Computed values

With ωB97M-V//r2SCAN+rVV10, we obtain for the reaction ZnCl2(DME)* + 2 H* (on O) → Zn vacancy holding 2 H + ZnCl2(DME)(g) (DME = 1,2-dimethoxyethane) at a top Zn atom (originally bonded to 3 O) on bare wurtzite ZnO(10-10) (1.34 nm² cell) (remark: not checked against measurements; a state may be metastable) an energy required for desorption of the etch product of 3.35 eV.
With a collision-limit estimate on PBE0-D3(BJ), we obtain for the gas-phase reaction Hf(NCO)4 → Hf(NCO)3 + NCO (remark: not checked against measurements) an upper bound on log10(k∞/s⁻¹) at 200 °C of -38.2, an upper bound on log10(k∞/s⁻¹) at 300 °C of -28.1 and an upper bound on log10(k∞/s⁻¹) at 400 °C of -21.0.
Calculations on an In atom (neighbours O at 2.13, 2.15, 2.16 and 2.17 Å; H at 1.82 Å; nearest metal In at 3.17 Å; 1.82 Å from the defect) at an O vacancy holding one H (charge -1; as H on metal; the missing O was bonded to 3 In; nearest metals In at 2.1 Å, In at 2.2 Å, In at 2.3 Å, In at 2.6 Å and In at 3.6 Å) in amorphous In-Ga-Zn oxide (In:Ga:Zn = 10:1:1) with r²SCAN (remark: such values missed their lab check, which had only other elements; a learned potential made the glass; it may ionize in a larger cell; metals trap two of the electrons, and in HSE06 such forms are almost never as stable as charge +1) yield a ¹¹⁵In nuclear quadrupole coupling constant (C_Q) of 303 MHz and an EFG asymmetry parameter η of 0.12.
With r2SCAN on HSE06 geometries, we obtain for the Se–vacancy pair in diamond cubic Si (charge -1, spin 1/2, about Cs symmetry, nucleus: Si with 4 Si at 2.36 to 2.38 Å, 6.22 Å from the atom with the most spin, mean of 2 alike) (remark: sensitive to the k-mesh) a net spin within the atom's Voronoi cell of 0.016 electrons.